DFT results

Task: estimate the Boltzmann transport at a constant relaxation time (r2SCAN's bands fitted to HSE06's, with spin-orbit coupling) result for Ga4SnSb2Se (I-4, No. 82) (temperature: 600, bands: hse06, doping: 19).
Answer: Seebeck coefficient at 600 K and an electron concentration of 10¹⁹ cm⁻³ in the constant relaxation time approximation -228 μV/K, transport effective mass at an electron density of 10¹⁹ cm⁻³ and 600 K 0.16 m0, complexity factor at 600 K under 10¹⁹ cm⁻³ electron doping 2.4, (S²σ)_max for electron doping (CRTA, τ = 10 fs, T = 600 K) 12.4 μW/(cm K²), maximum n-type power factor along the best axis at 600 K (τ = 10 fs) 13.6 μW/(cm K²) and n-type power factor anisotropy at 600 K (best-axis peak over worst-axis value at the same doping) 1.4

Q: What does Boltzmann transport at a constant relaxation time (r2SCAN's bands fitted to HSE06's, with spin-orbit coupling) give for ordered ZnSnSb1.5P0.5 (C2, No. 5) (temperature: 600, bands: hse06, doping: 19)?
A: The Seebeck coefficient at 600 K and an electron concentration of 10¹⁹ cm⁻³ in the constant relaxation time approximation is -238 μV/K, the transport effective mass at an electron density of 10¹⁹ cm⁻³ and 600 K is 0.16 m0, the complexity factor at 600 K under 10¹⁹ cm⁻³ electron doping is 2.6, the (S²σ)_max for electron doping (CRTA, τ = 10 fs, T = 600 K) is 20.3 μW/(cm K²), the maximum n-type power factor along the best axis at 600 K (τ = 10 fs) is 23.2 μW/(cm K²) and the n-type power factor anisotropy at 600 K (best-axis peak over worst-axis value at the same doping) is 1.5.